DFT results

| Formula | Symmetry | Case | Method | Remark | Result |
|---|---|---|---|---|---|
| isolated neutral Li–Sc diatomic system | - | lowest electronic state found | scalar-relativistic r2SCAN | - | energy of the next electron configuration found above the lowest (1.8 Å apart) 0.70 eV; energy of the next electron configuration found above the lowest (2 Å apart) 0.61 eV; energy of the next electron configuration found above the lowest (2.2 Å apart) 0.41 eV; energy of the next electron configuration found above the lowest (2.4 Å apart) 0.24 eV |
| free-standing (111) slab of polar orthorhombic (Pca21) HfO2 with 5 cation layers | - | polar axis c, with 6 H2O taken up on each face per 45 Å² cell | r2SCAN on r2SCAN+rVV10 geometries | not checked against measurements; includes the effect of the field from its faces' net charge | excess energy per surface area (mean of both faces, relative to the crystal and free H2O at 0 K) -0.634 J/m²; energy relative to the bulk monoclinic (P21/c) phase and free H2O at 0 K -116.1 meV per cation |
| reaction TiCpCl2* → TiCpCl* + Cl* on N/Ti-terminated TiN(100) | - | - | harmonic transition-state theory on optB88-vdW//rev-vdW-DF2 | the same calculation in rev-vdW-DF2 missed its lab check on barriers | log10 of the forward rate constant in s⁻¹ (200 °C) 4.6; log10 of the forward rate constant in s⁻¹ (300 °C) 6.0; log10 of the forward rate constant in s⁻¹ (400 °C) 7.1; log10 of the backward rate constant in s⁻¹ (300 °C, per site at unit coverages) 10.2 |
| cyclo[CCHCHCHCHCH](ads) + O(ads) → cyclo[CCCHCHCHCH](ads) + OH(ads) on Ru(0001) | - | - | harmonic transition-state theory on rev-vdW-DF2 | this method missed its lab check on barriers | log10 of the forward rate constant in s⁻¹ (200 °C, per site at unit coverages) -5.4; log10 of the forward rate constant in s⁻¹ (300 °C, per site at unit coverages) -2.2; log10 of the forward rate constant in s⁻¹ (400 °C, per site at unit coverages) 0.1; log10 of the backward rate constant in s⁻¹ (300 °C, per site at unit coverages) 6.7 |
| the reaction Ni(CH2CHCH2)(Cp)* → Ni(Cp)* + CH2CHCH2* on Ni/Si-terminated NiSi(111) precovered with 2.6 Si per nm² | - | 1.16 nm² cell | harmonic transition-state theory on r2SCAN+rVV10//rev-vdW-DF2 | the same calculation in rev-vdW-DF2 missed its lab check on clean surfaces' barriers; may be too fast, as any rise to the separated fragments isn't counted | log10 of the forward rate constant in s⁻¹ (200 °C) 11.1; log10 of the forward rate constant in s⁻¹ (300 °C) 11.5; log10 of the forward rate constant in s⁻¹ (400 °C) 11.8; log10 of the reaction probability per collision from the gas (300 °C) 0.0 |
| densified amorphous SiO2 | - | one N2 molecule, at one cell's bottleneck, in a ring of 8 Si and 8 O atoms, centred 1.95 Å from the nearest atom of the undisturbed glass, closest contact N to O 2.39 Å, at the transition state | r2SCAN+rVV10 | the glass is a bond-switching model | Bader charge of the molecule -0.03 e; bond length in the molecule 1.112 Å; largest displacement of an atom of the glass 0.53 Å; strain energy of the glass 0.53 eV |
| Hf0.5Zr0.5O2:La (Pca2₁, 6.25% cation-site substitution, 1.56% of O sites vacant for charge balance) | - | (111) film at -1% biaxial strain, one quasi-random Hf15Zr15La2O63 cell, uniform polarization reversal with the polar and spacer layers swapping roles | GGA-PBEsol | the same calculation in r2SCAN+rVV10 missed its lab check; real films switch at far lower fields | intrinsic coercive field from the path's steepest slope (forward) 7.9 MV/cm; intrinsic coercive field from the path's steepest slope (backward) 5.6 MV/cm |
| amorphous oxide with a metal composition of In:Ga:Zn = 3:1:1 | - | O atom (bonded to 4 In; 2.93 Å from the defect) at an O vacancy holding one H (charge -1; as H on metal; the missing O was bonded to 3 In and 1 Ga; nearest metals Ga at 1.7 Å, In at 2.4 Å, In at 2.6 Å, In at 2.9 Å and In at 3.4 Å) | HSE06 on r2SCAN geometries | such values missed their lab check; a learned potential made the glass; it may ionize in a larger cell; metals trap two of the electrons, and in HSE06 such forms are almost never as stable as charge +1; includes a lasting rearrangement of the glass | quadrupole coupling C_Q of ¹⁷O 2.96 MHz |
| N on O's site in amorphous InGaZnO4 of low density (5.53 g/cm³) | - | at an O site originally bonded to Ga at 1.85 Å, Zn at 1.87 Å, Zn at 1.97 Å | HISS | a learned potential made the glass; not checked against measurements, and a related check on crystals missed; a single hole may be bound too weakly; one site in one model | effective correlation energy U 1.30 eV |
| the reaction MoHF4* → MoF4* + H* on Mo(110) | - | - | harmonic transition-state theory on r2SCAN+rVV10//rev-vdW-DF2 | the same calculation in rev-vdW-DF2 missed its lab check on barriers | log10 of the forward rate constant in s⁻¹ (200 °C) 12.2; log10 of the forward rate constant in s⁻¹ (300 °C) 12.2; log10 of the forward rate constant in s⁻¹ (400 °C) 12.2; log10 of the backward rate constant in s⁻¹ (300 °C, per site at unit coverages) 6.7 |
| Si(111) with a full layer of Cl, one on each top Si atom | - | etch step F(g) → F (on its neighbour Si), with the surface's Si-Si parted (the first reaction of F• near the Si-Si back bond of (*Si)2SiCl2; once the site has reacted with 1 Cl2), 1.15 nm² cell | r2SCAN+rVV10 | an adsorbed atom starts beneath the surface; includes the strain of a crowded layer | zero-point correction to the reaction energy (from the separated reactants to the product) 0.06 eV |
| Cl/Si(001)-(2×1) with ε∥ = −3.0% | - | reaction Sn (second layer) + Si (top layer) → Sn (top layer) + Si (second layer) (direct exchange between the top two layers; the two bonded atoms swap places directly, with no adatom or vacancy to help), 2.22 nm² cell | rev-vdW-DF2//r2SCAN+rVV10 | not checked against measurements | reaction energy -0.11 eV |
| β-Si3N4(0001) with 6.0 NH2 and 6.0 NH per nm² | - | etch step (*N)2(*NH)SiF + H2(g) → (*N)2SiHF···*NH2 (H2 adding across the Si-N back bond (to *NH)), 1.50 nm² cell | HSE06-D3(BJ)//r2SCAN+rVV10 | r2SCAN+rVV10 missed its lab check on barriers | activation barrier (from the adsorbed state) 2.61 eV; transition-state energy (relative to the separated reactants) 2.56 eV; reverse barrier 0.91 eV |
| C–H bond scission of adsorbed CH to C* and H* on Cu(111) | - | - | harmonic transition-state theory on RPBE//rev-vdW-DF2 | - | log10 of the forward rate constant in s⁻¹ (200 °C) -6.9; log10 of the forward rate constant in s⁻¹ (300 °C) -3.4; log10 of the forward rate constant in s⁻¹ (400 °C) -0.9; log10 of the backward rate constant in s⁻¹ (300 °C, per site at unit coverages) 7.8 |
| one H sitting in an O vacancy of amorphous In-Zn oxide having In:Zn = 1:3 | - | mean over sites | r2SCAN + transition-state theory | a learned potential made the glass; not checked against measurements; in r2SCAN it would probably ionise first at some sites | log10 of the lowest-barrier hop's rate per second (charge +1, from H on metal to a hydroxyl, at 100 °C) -1.2; log10 of the lowest-barrier hop's rate per second (charge +1, from H on metal to a hydroxyl, at 250 °C) 2.9; log10 of the lowest-barrier hop's rate per second (charge +1, from H on metal to a hydroxyl, at 400 °C) 5.2 |
| a 6-atom Pd cluster on bare GaN(10-10) | - | unreacted with the surface | r2SCAN+rVV10 | this method missed its lab check; a larger cell may hold a lower, longer shape | energy of the heaped or upright form less the flat-lying form 0.12 eV |
| model native oxide of W: a-WO3, 4.1 OH nm⁻² | - | reaction Ru(cymene)(chd) → Ru(cymene)* + chd (Ru(cymene)(chd) = (1,3-cyclohexadiene)(p-cymene)ruthenium), 1.46 nm² cell, gas at 10 Pa | transition-state theory on rev-vdW-DF2//r2SCAN+rVV10 | this method missed its lab check on sticking probabilities; a lower path may exist; an upper limit; from a constrained structure, not a true saddle; one patch of a glass that a learned potential made; with estimated vibrations | log10 of the reaction probability per collision (250 °C) -14.1 |
| C interstitial inside the layer of free-standing monolayer 2H-WSe2 | - | - | r2SCAN+rVV10 | the same atoms are lower as another defect; not checked against measurements | formation energy when neutral (from graphite) 3.70 eV |
| amorphous oxide with a metal composition of In:Ga:Zn = 3:1:2 | - | O atom (bonded to 2 In and 1 Ga; 3.12 Å from the defect) at an O vacancy (charge 0; the missing O was bonded to 3 In; nearest metals In at 1.8 Å, In at 1.8 Å, In at 2.1 Å, Ga at 3.6 Å and Zn at 3.7 Å) | LAK on r2SCAN geometries | such values missed their lab check; a learned potential made the glass | quadrupole coupling C_Q of ¹⁷O 4.30 MHz |
| one ruthenium atom incorporated in MnP-type RhSi at the silicon lattice site 4.2 Å below the (011) surface terminated by silicon | - | axes b < a < c | BEEF-vdW on rescaled rev-vdW-DF2 geometries | the same calculation in rev-vdW-DF2 missed its lab check on pure metals | substitution energy (Ru taken from solid Ru, Si returned to solid Si) 3.81 eV |
| interstitial O in amorphous Ga-Zn oxide (Ga:Zn = 5:1) | - | at a site where it rests at charge 0 as a peroxide ion, with O bonded to Ga at 1.87 Å, and O bonded to Ga at 1.87 Å, Ga at 2.11 Å | HSE06 (relaxed in HSE06) | a learned potential made the glass; not checked against measurements, and a related check on crystals missed; one site in one model; includes a lasting rearrangement of the glass | effective correlation energy U -0.73 eV |
| gas-phase reaction WO2F → WO2 + F | - | - | PBE0-D3(BJ) | - | reaction enthalpy at 298 K 597.3 kJ/mol; reaction entropy at 298 K and 1 bar 116 J/(mol K) |
| MoSi2 | I4/mmm | C11b structure, in compression along [110], other stresses relaxed | r2SCAN meta-GGA | - | volume change (at 12% compressive strain) -7.5 %; volume change (at 14% compressive strain) -8.2 % |
| Nb | #229 | vacancy-mediated Al diffusion, on Nb's site, paired with a vacancy of Nb | RPBE on r2SCAN geometries | the same calculation in r2SCAN missed its lab check on differences between solutes | activation energy of diffusion with equilibrium vacancies 3.09 eV; activation energy of diffusion at a fixed vacancy concentration 0.47 eV |